Pt3Al [Pm-3m]
functional: r2SCAN meta-GGA
V/N: 14.7 Å3/atom